Computed values

Task: estimate the r2SCAN result for PdAg2F (space group P4/mmm, tetragonal).
Answer: Im ε_inter at ħω = 3 eV 6.4 and Im ε_inter at ħω = 5 eV 4.5

Q: What does r2SCAN give for VRe (space group Pm-3m, cubic)?
A: The Im ε_inter at ħω = 0.5 eV is 169, the Im ε_inter at ħω = 0.75 eV is 70, the Im ε_inter at ħω = 1 eV is 37, the Im ε_inter at ħω = 1.25 eV is 26, the Im ε_inter at ħω = 1.5 eV is 28 and the Im ε_inter at ħω = 2 eV is 24.

Q: What does r2SCAN give for LaRuSi2 (space group P21/m, monoclinic)?
A: The Im ε_inter at ħω = 3 eV is 14 and the Im ε_inter at ħω = 5 eV is 9.5.

Q: What does r2SCAN give for Sr2IrPt3Ge4 (space group P-4m2)?
A: The Im ε_inter at ħω = 3 eV is 7.1 and the Im ε_inter at ħω = 5 eV is 6.1.